Computed values

Within LDA, cubic Laves phase TaCo2 is found to have a computed Eg of 0.00 eV. Within revTPSS, rhombohedral PbFe2HfO6 [R32] is found to have a magnetic moment per atom of 0.60 μB/atom.